First-principles data

formula & symmetry & theory & Debye temperature Θ$_{D}$ from the average sound velocity [K] \\
\hline
CaS2 & I4/mcm & PBEsol & 445.4 \\